First-principles data

fluorinated wurtzite ZnO(10-10) slab, 11.9 F per nm², N atom (bonded to O of the surface) of reacted NF3 (split into NO (with O from the slab, with no bond to the surface) and 3 × F (on Zn)), adsorbed at a surface density of 0.75 × 10¹⁴ per cm² by r²SCAN+rVV10 (remark: the surface is metastable, as it has a lower form; other products may be lower) => bond length N-O (to the surface) 1.09 Å, height above the adsorbate-free surface's top heavy atom 0.7 Å
quartz-type germanium dioxide, Al(Ge)-N(O) associate, C1 geometry, q = +1 by HSE06 at r²SCAN's lattice => bond length N-O (at the defect) 1.320 Å
cubic scandium oxide, Mg(Sc)-N(O) associate, C1 geometry, q = +1 by RPBE at r²SCAN's lattice => bond length N-O (at the defect) 1.411 Å, mean distance from Mg to 4 O neighbours (for the defect's Mg) 2.052 Å
ferroelectric orthorhombic hafnium oxide, N(O) defect, q = +2, 3-coordinate O site, point group C1 by r2SCAN => bond length N-O (at the defect) 1.406 Å, net spin moment 1 μB
hexagonal La2O3 (P-3m1), N on O's site next to Si on La's site, charge +3, at a 4-fold site of O, C1 symmetry by PBEsol at r²SCAN's lattice => bond length N-O (at the defect) 1.362 Å, mean distance from Si to 3 O neighbours (for the defect's Si) 1.652 Å
bare Rh(111) surface, N atom (bonded to O and Co) of intact adsorbed Co(CO)3(NO), adsorbed at a surface density of 1.01 × 10¹⁴ per cm² by r²SCAN+rVV10 (remark: at best metastable, as a reacted form is lower) => bond length N-O 1.14 Å, bond length N-Co 1.62 Å, height above the adsorbate-free surface's top heavy atom 3.8 Å
ordered Hf0.5Zr0.5O2 (Pc), N(O)-W(Hf) associate, polar o-phase, alternating Hf/Zr (001) layers, q = +3, 3-coordinate O site, defect point group C1 by RPBE at r²SCAN's lattice (remark: the structure may be metastable in r2SCAN) => bond length N-O (at the defect) 1.472 Å